interstitial nitrogen impurity just beneath the (100) face of rhodium, N coverage 10.4 atoms/nm² (6 per cell), most weakly bound atom at its most stable subsurface site within 2.15 Å of the surface, the rest staying adsorbed by rev-vdW-DF2 (remark: a whole plane shifted sideways, so it may depend on the slab's size; metastable, as a structure with one of the layer's atoms under the surface lies lower) -> vertical offset of N above the highest atoms of the clean substrate -0.61 Å, shortest d(N–Rh) 1.88 Å, distance from N to its nearest N neighbor in the adlayer 3.21 Å, q$_{Bader}$(N) -0.74 e
atomic N on the Al-terminated γ-TiAl(110) surface, indices of the four-atom cell, 1.5 N atoms/nm², most stable site by rev-vdW-DF2 -> vertical offset of N above the highest atoms of the clean substrate -0.06 Å, shortest d(N–Ti) 1.95 Å, shortest d(N–Al) 1.97 Å, q$_{Bader}$(N) -1.95 e
subsurface interstitial N under the W(100) surface, 1.2 N atoms/nm², most stable site 2.15 to 4.3 Å deep by rev-vdW-DF2 -> vertical offset of N above the highest atoms of the clean substrate -3.14 Å, shortest d(N–W) 1.94 Å, q$_{Bader}$(N) -1.53 e
N adsorbed on Al-terminated Al$_{3}$Ti(110), weakest-bound of 4 N_ads per cell (5.7 nm⁻²), lowest-energy site, the rest coadsorbed by rev-vdW-DF2 -> vertical offset of N above the highest atoms of the clean substrate 0.00 Å, shortest d(N–Al) 1.89 Å, shortest d(N–Ti) 2.03 Å, distance from N to its nearest N neighbor in the adlayer 3.04 Å, q$_{Bader}$(N) -2.19 e